crystal, method, remark, result
single Ti adatom at a close-packed step of Ta(110), r²SCAN+rVV10, this method missed its lab check on barriers; functionals disagree on its spin; the slab's magnetism may be an artefact, "hopping activation energy on the upper side of the step, on the terrace 0.175 eV; hopping activation energy along the base of the step 0.303 eV; hopping barrier for interlayer transport down the step, measured from the upper-edge site 1.339 eV; E_ES (hopping), descent saddle relative to terrace saddle 1.189 eV; energy barrier for an adatom at the upper step edge to descend by exchange with a step-edge atom 0.596 eV; E_ES (exchange), descent saddle relative to terrace saddle 0.446 eV"
lone Sb adatom at a square-microfaceted A step on Re(0001), RPBE, the same calculation in r2SCAN+rVV10 missed its lab check on barriers, "hopping activation energy on the upper side of the step, on the terrace 0.070 eV; hopping activation energy along the base of the step 0.822 eV; hopping barrier for interlayer transport down the step, measured from the upper-edge site 0.286 eV; E_ES (hopping), descent saddle relative to terrace saddle 0.220 eV; energy barrier for an adatom at the upper step edge to descend by exchange with a step-edge atom 0.717 eV; E_ES (exchange), descent saddle relative to terrace saddle 0.651 eV"
a single Al adatom at a close-packed step of Pt(100), RPBE, the same calculation in r2SCAN+rVV10 missed its lab check on barriers, "hopping activation energy on the upper side of the step, on the terrace 1.195 eV; hopping activation energy along the base of the step 0.738 eV; hopping barrier for interlayer transport down the step, measured from the upper-edge site 1.168 eV; E_ES (hopping), descent saddle relative to terrace saddle 0.140 eV; energy barrier for an adatom at the upper step edge to descend by exchange with a step-edge atom 0.414 eV; E_ES (exchange), descent saddle relative to terrace saddle -0.614 eV"
lone Mo adatom at a square-microfaceted A step on Al(111), GGA-PBEsol, "the same calculation in r2SCAN+rVV10 missed its lab check on barriers; a lower site may have been missed; the adatom is metastable, as it's lower once it enters or rearranges the surface", "hopping activation energy on the upper side of the step, on the terrace 0.270 eV; hopping activation energy along the base of the step 0.570 eV; hopping barrier for interlayer transport down the step, measured from the upper-edge site 1.387 eV; E_ES (hopping), descent saddle relative to terrace saddle 1.118 eV; energy barrier for an adatom at the upper step edge to descend by exchange with a step-edge atom 0.311 eV; E_ES (exchange), descent saddle relative to terrace saddle 0.041 eV"
lone Al adatom at a square-microfaceted A step on Co(0001), RPBE, the same calculation in r2SCAN+rVV10 missed its lab check on barriers, "hopping activation energy on the upper side of the step, on the terrace 0.033 eV; hopping activation energy along the base of the step 0.312 eV; hopping barrier for interlayer transport down the step, measured from the upper-edge site 0.503 eV; E_ES (hopping), descent saddle relative to terrace saddle 0.497 eV; energy barrier for an adatom at the upper step edge to descend by exchange with a step-edge atom 0.406 eV; E_ES (exchange), descent saddle relative to terrace saddle 0.401 eV"
a single Mg adatom at a close-packed step of Nb(110), GGA-PBEsol, the same calculation in r2SCAN+rVV10 missed its lab check on barriers, "hopping activation energy on the upper side of the step, on the terrace 0.091 eV; hopping activation energy along the base of the step 0.142 eV; hopping barrier for interlayer transport down the step, measured from the upper-edge site 0.515 eV; E_ES (hopping), descent saddle relative to terrace saddle 0.492 eV; energy barrier for an adatom at the upper step edge to descend by exchange with a step-edge atom 1.097 eV; E_ES (exchange), descent saddle relative to terrace saddle 1.074 eV"
a single Ti adatom at an A step (with a square microfacet) of Mg(0001), r²SCAN+rVV10, "this method missed its lab check on barriers; the search for paths was incomplete; the adatom is metastable, as it's lower once it enters or rearranges the surface; a saddle lies slightly off the traced path", "hopping activation energy on the upper side of the step, on the terrace 0.103 eV; hopping activation energy along the base of the step 0.305 eV; hopping barrier for interlayer transport down the step, measured from the upper-edge site 0.544 eV; E_ES (hopping), descent saddle relative to terrace saddle 0.368 eV; energy barrier for an adatom at the upper step edge to descend by exchange with a step-edge atom 0.017 eV; E_ES (exchange), descent saddle relative to terrace saddle -0.159 eV"
single Cr adatom at a close-packed step of W(110), GGA-PBEsol, the same calculation in r2SCAN+rVV10 missed its lab check on barriers; functionals disagree on its spin, "hopping activation energy on the upper side of the step, on the terrace 0.560 eV; hopping activation energy along the base of the step 0.519 eV; hopping barrier for interlayer transport down the step, measured from the upper-edge site 1.009 eV; E_ES (hopping), descent saddle relative to terrace saddle 0.734 eV"